Calculated properties

orthorhombic LaInO$_3$ | r²SCAN, of the electrons alone, at long wavelengths | n$_{max}$ − n$_{min}$: 0.034 | optical refractive index: 2.116
Ca$_2$ZnTiO$_5$ in No. 46 | DFT-r2SCAN | heat of formation: -3.0 eV atom⁻¹
ordered ZrGe$_{0.125}$Si$_{0.875}$ in No. 11 | DFT-r2SCAN | heat of formation: -1.0 eV atom⁻¹
Zn$_2$SI$_2$ in No. 156, (11-23) surface | r²SCAN+rVV10 (remark: perhaps lowered by a distortion) | γ$_{surf}$: 0.1 J/m²
CaLa$_2$Co$_2$ThO$_8$ in No. 123, ion: O, by: vacancy, directions: 1 | HSE06 (on a learned potential's structures, which DFT didn't relax again where its forces were small, with any size correction from that potential's own relaxations, and in HSE06's lattice) | activation energy for oxygen migration by the vacancy mechanism along the most favourable path, calculated with HSE06: 0.30 eV
Ni$_2$RuPt$_4$Ag$_2$ in No. 164 | DFT-r2SCAN | heat of formation: 0.0 eV atom⁻¹
ZrV2O4 in P3121 | DFT-r2SCAN | heat of formation: -2.8 eV atom⁻¹
Ta$_2$MoSi in No. 133 | DFT-r2SCAN | V/N: 16 Å³ per atom
Li$_2$H$_4$TeO$_6$ in No. 15 | r²SCAN+D4 | ρ$_{calc}$: 3.73 g/cm³ | formation energy ΔE$_{cp}$ relative to the most competing phases: -9 meV atom⁻¹
Cu$_2$ZnHfS$_4$ in No. 121, (0 0 1) surface | DFT-r2SCAN | VBM depth below vacuum: 5.5 eV
Ti$_5$Os$_2$O$_2$ in No. 139 | DFT-r2SCAN | ρ$_{calc}$: 9.51 g/cm³ | E$_{coh}$: 6.65 eV atom⁻¹ | DOS at E$_F$: 0.156 per eV per atom
Mg$_2$CdBeS$_4$ in No. 31, (0 1 0) surface | r²SCAN+rVV10 | γ$_{surf}$: 0.6 J/m²
Rb$_2$CoSe$_2$ in No. 72 | r²SCAN+rVV10 | largest atom-resolved magnetic moment: 2.30 μ_B | saturation magnetization: 0.00 T | FM stabilisation energy against the most favourable competing order: -100 meV per magnetic atom
CuZnAl$_2$GeAs$_3$Se$_2$ in No. 21 | DFT-r2SCAN | net magnetic moment μ: 0.0 μB/atom
ordered Ni$_2$Ge$_{0.5}$Si$_{0.5}$ in No. 187 | DFT-r2SCAN | ρ$_{calc}$: 8.38 g/cm³ | formation energy ΔE$_{cp}$ relative to the most competing phases: 60 meV atom⁻¹ | E$_{coh}$: 4.87 eV atom⁻¹ | DOS at E$_F$: 0.58 per eV per atom
HgZn$_2$Si$_3$As$_6$ in No. 5 | DFT-r2SCAN | calculated minimum direct band gap: 1.12 eV
Ruddlesden–Popper Sr$_3$Ti$_2$O$_7$ | DFT-r2SCAN | heat of formation: -3.4 eV atom⁻¹
BePo in No. 186 | DFT-HSE06 | calculated minimum direct band gap: 2.47 eV | calculated E$_g$^SOC: 1.51 eV
KHf$_3$TiN$_5$ in No. 160 | DFT-r2SCAN | ρ$_{calc}$: 9.21 g/cm³ | formation energy ΔE$_{cp}$ relative to the most competing phases: 43 meV atom⁻¹ | E$_{coh}$: 6.55 eV atom⁻¹ | DOS at E$_F$: 0.16 per eV per atom
Pb$_4$O$_3$Br$_2$ in No. 68 | HSE06+D3 | calculated energy gap: 2.2 eV
ordered Mg$_{0.5}$Cd$_{0.5}$As$_2$ in No. 22 | G0W0 with spin-orbit coupling | calculated energy gap: 1.6 eV
KC$_2$As in No. 63 | DFT-r2SCAN | V/N: 20 Å³ per atom
AgCu4ZnO8 in C2/m | DFT-r2SCAN | heat of formation: -0.6 eV atom⁻¹
MgZnBe$_2$Te$_4$ in No. 82 | HSEsol | calculated energy gap: 2.7 eV
LiMgAl$_2$ in No. 139 | DFT-r2SCAN | heat of formation: -0.1 eV atom⁻¹
Na3As in P63cm, (0001) surface | r²SCAN+rVV10 | γ$_{surf}$: 0.4 J/m²
Zr$_2$Ge$_2$SbTe in No. 99 | DFT-r2SCAN | incompressibility: 97 GPa
KH2S3 in P1 | r²SCAN+rVV10 | shear modulus of elasticity: 4 GPa | tensile modulus: 12 GPa
RbAcSiO$_4$ in No. 62 | DFT-r2SCAN | shear modulus of elasticity: 34 GPa | tensile modulus: 91 GPa
WReON3H2 in Pm, (001) surface | r²SCAN+rVV10 | γ$_{surf}$: 1.1 J/m²
ordered Ga$_{0.375}$Al$_{0.625}$Sb in No. 81 | HSE06 with spin-orbit coupling | calculated energy gap: 1.2 eV
ordered Mg$_{0.5}$Hg$_{0.5}$Te in No. 160 | r²SCAN+rVV10 | incompressibility: 41 GPa